## oxygen vacancy after H addition in the near-interface region of Al2O3 (amorphous) on In2O3(001) (bixbyite), in bixbyite In2O3, 7.3 Å from interface 1
TASK results
remark: one site in one model; the passivant doesn't stay bonded at the defect; its depth differs with its charge; the same calculation in HSE06 missed its lab check
position of the +3/+1 defect level above the bixbyite In2O3 valence band maximum: 1.60 eV